DFT results

According to TM, Au$_{6}$BiIn$_{5}$ (#155) (remark: doubtful: it includes the strain energy of another functional's geometry) has an AuBi–AuIn mixing energy (P63/mmc endmembers as reference) of -0.805 meV per atom.